First-principles data

Task: estimate the DFT-r2SCAN result for ordered Sr0.5Ca0.5Si2 in I-4m2, No. 119.
Answer: ΔHf -0.40 eV per atom

Task: estimate the DFT-PBEsol result for Eu1 In1 La1 Zn3 in P3m1, No. 156.
Answer: ΔHf -0.36 eV per atom

Q: What does r2SCAN+rVV10 give for Sn2ZrS3Se3 in P3m1 (at 1 GPa)?
A: The a-axis lattice constant is 3.724 Å, the c-axis length is 17.78 Å, the density is 5.145 g cm⁻³, the average nearest-neighbour interatomic distance is 2.614 Å and the average of the 6 shortest interatomic distances from the Zr site is 2.625 Å.

Q: What does DFT-HSE06 give for MgZnSn2As4 in Pc (on the lattice of MgZnGe2As4)?
A: The theoretical electronic band gap is 1.43 eV.

Task: estimate the vdW-DF2 result for Ba1 Na1 O6 Sc1 W1 in F-43m, No. 216 (remark: without LO-TO splitting).
Answer: ω_max(Γ) 811 cm⁻¹

Q: What does HSE06+D3 give for Cl in I4/m (remark: doubtful: two programs disagree under rVV10)?
A: The theoretical Eg^dir is 4.339 eV.

Task: estimate the DFT-HSE06 result for BaTa2O6 in C2/m.
Answer: electron effective mass m* 1.05 m_e

Task: estimate the TASK result for Al6 In1 P4 Sb3 in Cm, No. 8.
Answer: electron effective mass m* 0.35 m_e

Task: estimate the HISS+SOC result for Cu3Au-type TiIr3.
Answer: lowest optical-branch frequency at the BZ center (negative for an imaginary mode) 137.9 cm⁻¹

Experiment gives V2O3 (R-3c) a formation enthalpy of -290 kcal/mol (298 K).
Task: estimate the r2SCAN+rVV10 result for corundum-type V2O3 in R-3c, No. 167.
Answer: ΔHf -2.69 eV per atom

Task: estimate the DFT-HSE06 result for Ba2 La1 O6 Ta1 in R-3, No. 148 ((10-10) biaxial strain, ε = -2.4%).
Answer: atomic volume 15.7 Å³ per atom

Q: What does DFT-r2SCAN give for Cl1 H1 in P63mc, No. 186?
A: The lowest optical-branch frequency at the BZ center (negative for an imaginary mode) is -185.0 cm⁻¹.

Task: estimate the DFT-r2SCAN result for Al1 Fe8 Ga2 Zn1 in P-1, No. 2.
Answer: mean nearest-neighbour (NN) distance of zinc for a coordination number of 14 2.672 Å

Task: estimate the HISS result for NiSi2 in Fm-3m (+2.25% biaxial strain in the (110) plane, other dimensions held) (remark: without LO-TO splitting).
Answer: ω_max(Γ) 331 cm⁻¹

Task: estimate the DFT-r2SCAN result for AgLi4NBr2 in R-3m.
Answer: harmonic mean of the directional hole effective masses 0.990 m_e

Q: What does DFT-r2SCAN give for Al3BP4 in P63mc?
A: The lattice thermal conductivity at room temperature, averaged over x, y and z is 71.01 W/(m K), the κ_lat ⊥ c at room temperature is 70.05 W/(m K), the κL,c(300 K) is 72.93 W/(m K) and the isotropic average of the lattice thermal conductivity tensor at room temperature in the absence of isotopic disorder is 71.20 W/(m K).

Task: estimate the DFT-HSE06 result for C1 N4 Ta2 V3 in P3m1, No. 156.
Answer: electronic density of states near the Fermi level (within about 0.2 eV) 0.245 states/eV per atom

Q: What does PET-MAD-S 1.6 (machine-learned potential) give for As2 Si1 Zn1 in R3m, No. 160 ((11-20) biaxial strain, ε = -1%) (remark: without LO-TO splitting)?
A: The ω_max(Γ) is 458 cm⁻¹.

Q: What does MACE-MPA-0 (machine-learned potential) give for Zr4AgCu in Cmmm?
A: The lowest optical-branch frequency at the BZ center (negative for an imaginary mode) is 66.82 cm⁻¹.

Q: What does DFT-r2SCAN give for As1 Hf1 P1 Ti1 in P63mc, No. 186?
A: The electronic density of states near the Fermi level (within about 0.2 eV) is 0.298 states/eV per atom.

Q: What does DFT-PBEsol give for C2 Cs2 Mg1 O6 in R-3m, No. 166?
A: The electron effective mass m* is 0.80 m_e.

Task: estimate the AK13 result for ordered In0.2Ga0.8As in R3m, No. 160.
Answer: electron effective mass m* 0.07 m_e

In experiments on YCuOSe (P4/nmm), the optical gap is 2.58 eV (polycrystal, bulk).
Q: What does DD-PBE0 give for YCuOSe in P4/nmm?
A: The theoretical electronic band gap is 2.32 eV.

Task: estimate the DFT-HSE06 result for Co1 Mg5 in P4/mmm, No. 123 (remark: without LO-TO splitting).
Answer: ω_max(Γ) 337 cm⁻¹

Task: estimate the rVV10 result for Hf2 Se1 Te5 Zr1 in P3m1, No. 156.
Answer: atomic volume 30.4 Å³ per atom

Q: What does GLLB-SC give for Ba2 H7 Re1 in Cm, No. 8 ((001) biaxial strain, ε = +0.8%)?
A: The theoretical Eg^dir is 3.309 eV.

Task: estimate the HSE03 result for B1 Y1 in Cmcm, No. 63.
Answer: lowest optical-branch frequency at the BZ center (negative for an imaginary mode) 135.3 cm⁻¹

Task: estimate the r2SCAN+D3(BJ) result for Nb1 Pt1 Sn2 Te8 in P2/m, No. 10.
Answer: ΔHf -0.25 eV per atom

Task: estimate the SevenNet-l3i5 (machine-learned potential) result for N6 Ta1 Ti5 in P-3m1, No. 164.
Answer: ΔHf -1.65 eV per atom

Task: estimate the PET-OMAD-S (machine-learned potential) result for As2 Ga5 P2 Sb1 in Imm2, No. 44 (remark: without LO-TO splitting).
Answer: ω_max(Γ) 342 cm⁻¹

Q: What does r2SCAN+rVV10 give for 2H-VSe2 in P63/mmc, No. 194?
A: The theoretical electronic band gap is 0.20 eV.

Task: estimate the DFT-PBEsol result for As1 Ca4 Cl1 Se2 in I4/mmm, No. 139 (remark: doubtful).
Answer: electron effective mass m* 0.39 m_e